Simulation summary

| compound | system | method | remark | surface energy (mean of both faces, relative to the crystal and free H2O at 0 K) [J/m²] | mean H2O uptake energy per molecule, relative to the adsorbate-free film (negative if downhill) [eV] |
|---|---|---|---|---|---|
| vacuum-separated HfO2 (112) slab containing 8 cation planes and constructed from the tetragonal structure (space group P42/nmc) | top and bottom surfaces each with 1 H2O added per 36 Å², Miller indices of the 3.6 × 3.6 × 5.2 Å cell | LDA on r2SCAN+rVV10 geometries | the same calculation in r2SCAN+rVV10 missed its lab check; it may have no barrier to the lower form; only metastable | 0.76 | -2.628 |